With PBEsol, we obtain for Nb substituting for Re in ReO3 (space group P6322) (under +1.5% of biaxial strain in the (0001) plane, 1 in 6) a substitution energy of -2.98 eV. With LDA, we obtain for the (110) surface of zinc-blende SiGe (space group F-43m) (15.7 Å film, hydrogen-capped) a surface energy relative to the bulk and H2 molecules of 0.184 J/m².